Mg3YCu8 in Cm was studied in GGA-PBEsol, where its electronic density of states near the Fermi level (within about 0.4 eV) equals 0.457 states/eV per atom.